DFT results

With PBEsol ΔSCF on r2SCAN+rVV10 geometries, we obtain for a C atom (in C5H14InO; bonded to 3 H and In; one of 2 alike) of reacted InMe2(OiPr) (turned into C5H14InO (with H from the slab, on O)) on α-cristobalite SiO2(101) surface with 4.9 single silanol groups per nm² (adsorbate coverage of 0.61 per nm²) (remark: not checked against measurements; other products may be lower) a core-level C 1s binding-energy shift (relative to C bonded to 3 H and In in gaseous InMe2(OiPr)) of -0.36 eV.